Crystal & Space group & Method & Result \\
\hline
NbNi9In2 & P4/mmm & DFT-r2SCAN & ħω_p 2.51 eV; square root of the mean-square Fermi velocity 2.28 ×10⁵ m/s; bulk resistivity × electron mean free path 23.0 ×10⁻¹⁶ Ω m²; min. plasma freq. 2.11 eV; ħω_p (max) 2.68 eV; figure of merit ρλ along the optimal transport axis 20.9 ×10⁻¹⁶ Ω m² \\
PuMnRuSi$_{2}$ & I$\bar{4}$m2 & DFT-r2SCAN & total DOS at the Fermi energy calculated with SOC 1.06 per eV per atom \\
Ba$_{4}$IrGa$_{3}$ & Pmm2 & DFT-r2SCAN & mean imaginary part of the interband dielectric function from 800 to 2500 nm 22 \\
Zn$_{2}$FeSbO$_{6}$ & P2$_{1}$/m & r2SCAN+U & magnetization M 0.0 μB per atom \\
Ru$_{2}$RhGa$_{3}$ & P4/mmm & DFT-r2SCAN & calculated electronic band gap 0.0 eV \\
NiMnS$_{3}$ & R$\bar{3}$ & DFT-r2SCAN & V$_{zz}$ at the Ni nucleus 0.88 ×10²¹ V/m²; η of the EFG at Ni 0.00; modulus of the nickel nuclear quadrupole coupling e²Qq/h 3.45 MHz; Ni NQR frequency ν$_{NQR}$ (highest line) 1.72 MHz; V$_{zz}$ at the Mn nucleus 0.59 ×10²¹ V/m²; η of the EFG at Mn 0.00 \\
Sr$_{2}$IrIn$_{8}$ & P4/mmm & DFT-r2SCAN & mean atomic volume 26 Å3/atom \\
FeCoP$_{2}$ & Pmn2$_{1}$ & DFT-r2SCAN & single-crystal elastic constant C11 363 GPa; single-crystal elastic constant C12 106 GPa; single-crystal elastic constant C13 142 GPa; single-crystal elastic constant C22 466 GPa; single-crystal elastic constant C23 116 GPa; single-crystal elastic constant C33 400 GPa \\